Task: estimate the PBEsol result for tetragonal TiCuGeSi [P4/nmm, tetragonal].
Answer: average DOS within approximately ±0.2 eV of the Fermi level 0.500 states/eV per atom, arithmetic mean of the Voigt and Reuss shear moduli 89.01 GPa, Young's modulus E in the Hill approximation 219.3 GPa, stiffness matrix element C11 233.6 GPa, stiffness matrix element C12 102.0 GPa and stiffness matrix element C13 86.99 GPa

Q: What does HSE06 give for rhombohedral LaCuO3 [R-3c, rhombohedral] (uniaxial strain ε = -1.2% along [0001])?
A: The average DOS within approximately ±0.2 eV of the Fermi level is 0.194 states/eV per atom.

Task: estimate the SG4 result for tetragonal BaNiSn3 [I4mm, tetragonal] ((001)-plane biaxial strain: +2%, cell clamped out of plane).
Answer: average DOS within approximately ±0.2 eV of the Fermi level 0.392 states/eV per atom, strain energy 9.044 meV/atom and mean in-plane normal stress in the tension-positive convention 2.803 GPa

Task: estimate the HSE06 result for orthorhombic VRh [Cmmm, orthorhombic].
Answer: average DOS within approximately ±0.2 eV of the Fermi level 0.228 states/eV per atom and average Fermi velocity 4.730 10⁵ m/s